Simulation summary

We ran PET-MAD-S 1.6+D3(BJ) (machine-learned potential) on KLiSnS2 (C2/m) (at 4 GPa) (remark: without LO-TO splitting) and found that its highest phonon wavenumber at q = 0 (without LO–TO splitting) is 511 cm⁻¹.